First-principles data

r²SCAN predicts that the Sc-Ni-Ir-Ga compound Sc$_2$NiIrGa$_4$ [Amm2] has an EFG V$_{zz}$ (Ir) of 9.22 ×10²¹ V/m² and a η$_Q$(Ir) of 0.19.
r²SCAN gives the V-W-Fe compound VWFe$_2$ [P4/mmm] a T$_C$ of 834 K, a spin-wave stiffness of 913 meV Å² and an exchange stiffness parameter of 22 pJ/m.
r²SCAN predicts that NiRh2Pt [P4/mmm] has an EFG V$_{zz}$ (Pt) of -3.89 ×10²¹ V/m² and a η$_Q$(Pt) of 0.00.
r2SCAN+rVV10 predicts that NpO$_2$F$_2$ [R$\bar{3}$m] has a net magnetic moment μ of 0.20 μ_B/atom.
r²SCAN gives Sr$_5$Si$_2$As [I4/mcm] a distance to the convex hull of 8 meV per atom and a cohesive energy (E$_{coh}$) of 3.39 eV atom⁻¹.
r2SCAN with HSE06 band edges gives a V$_{\mathrm{O}}$ center in Sr$_6$Pd$_5$O$_{15}$ (strontium palladium oxide) [C2] (site 4c at 0.14 0.85 0.85) a number of unpaired electrons (q = -2) of 2.
r2SCAN+SOC predicts that PbSnTe$_2$ (lead tin telluride) [R3m] (remark: The undoped crystal's own electrons and holes change the coefficient by 10 μV/K or more up to 10¹⁹ per cm³ at 300 K, up to 10²⁰ at 600 K and up to 10²⁰ at 900 K, and the second set's often at heavier doping and lower temperature too. Those values, of which some even have their sign reversed, hang on the gap, and on giving electrons and holes the same relaxation time. r2SCAN usually makes a gap too narrow. HSE06 gives these bands a gap of 0.16 eV) has an intrinsic Seebeck coefficient along the a axis at 900 K of -6 uV/K.
r²SCAN gives the Ta-Mo-Ir compound Ta$_6$MoIr [I4/mmm] an EFG V$_{zz}$ (Ir) of 2.56 ×10²¹ V/m² and a η$_Q$(Ir) of 0.00.
r2SCAN+rVV10 with HSE06 band edges predicts that tetragonal Cu$_2$HgGeS$_4$(110)/rhombohedral GeSb$_2$Te$_4$(0001) (remark: this method missed its lab check) has a conduction band offset ΔE$_c$ (positive if lower in GeSb$_2$Te$_4$) of 0.13 eV.
r2SCAN+rVV10 with HSE06 band edges predicts that Pnma CaTiO3(100) on R3c BiAlO3(11-20) (remark: this method missed its lab check) has a conduction band offset ΔE$_c$ (positive if lower in BiAlO$_3$) of -0.17 eV.
r²SCAN gives the 197Au Mössbauer spectrum of Y-Au-Sn compound Y$_3$Au$_2$Sn$_4$ [C2/m] an electric quadrupole splitting at the gold nucleus of 1.93 mm/s, an EFG V$_{zz}$ (Au) of 17.9 ×10²¹ V/m² and a η$_Q$(Au) of 0.31.
r²SCAN predicts that the V-Ni-Pt compound VNi$_6$Pt [P$\bar{6}$m2] has an EFG V$_{zz}$ (Pt) of 2.36 ×10²¹ V/m² and a η$_Q$(Pt) of 0.00.